Simulation summary

Formula & Space group & Functional & Bulk modulus K [GPa] \\
\hline
Ta₄Ga₂C & Pbam, orthorhombic & DFT (r2SCAN) & 201 \\